Calculations on Al(C₂H₅)₃ on Al-terminated γ-TiAl(110) with 17.5 F nm⁻² preadsorbed (in-plane cell area 1.37 nm²) with RPBE//rev-vdW-DF2 (remark: the same calculation in rev-vdW-DF2 missed its lab check on clean surfaces; the surface itself rearranges; an adsorbed state may be short-lived; it may split as it lands; the layer has a lower arrangement that the search missed; the search may have missed a lower arrangement of the layer; may include a further rebuilding of the surface; it binds differently on the clean surface) yield a change in adsorption energy from the clean surface (positive if weaker) of -0.23 eV.
With r2SCAN, we obtain for B_Ga at a c-type screw threading dislocation in GaN (P6₃mc, #186) (screw dislocation, b = [0001], line parallel to b, lowest-energy core configuration found, 1 defect per 10.4 Å of dislocation length) a distance from B to its nearest atom (at the core, charge +2) of 1.42 Å, a Löwdin charge of B (at the core, charge +2) of 0.28 e, a distance of its best site from the core's centre (charge +2) of 1.3 Å and an excess Voronoi volume of its best site in the clean core (charge +2) of 9.0 %.